{"compound": "triclinic Ag2Mo2O7", "method": "DFT-r2SCAN", "bulk modulus [GPa]": 35}
{"compound": "scheelite-type CaMoO4", "space_group": "I41/a", "method": "DFT-HSE06", "static permittivity": 11.1, "expt.": "static permittivity = 10.8 (ceramic, microwave frequency)"}